According to vdW-DF3-opt1, P$_2$Te$_3$ (C2/m) has a N(E) within ~0.4 eV of E$_F$ of 0.242 states/eV per atom. According to HISS, the (100) surface of BaPdO3 (C2/m) (19.5 Å film) has a calculated energy gap of 4.05 eV.